Computed values

crystal & space group & theory & lattice thermal conductivity along a at 600 K by the Boltzmann equation in HSE06 [W/(m K)] & lattice thermal conductivity along b at 600 K by the Boltzmann equation in HSE06 [W/(m K)] & lattice thermal conductivity along c at 600 K by the Boltzmann equation in HSE06 [W/(m K)] & free path beyond which half of the heat is carried at 600 K by the Boltzmann equation in HSE06 [nm] & mean lattice thermal conductivity with one isotope of each element at 600 K by the Boltzmann equation in HSE06 [W/(m K)] & share of the heat-carrying phonons' scattering that is by four-phonon collisions at 600 K by the Boltzmann equation in HSE06 [%] \\
\hline
MgGaAlO₄ & P4₁22 & HSE & 15.99 & 15.99 & 16.53 & 56.4 & 16.31 & 4.1 \\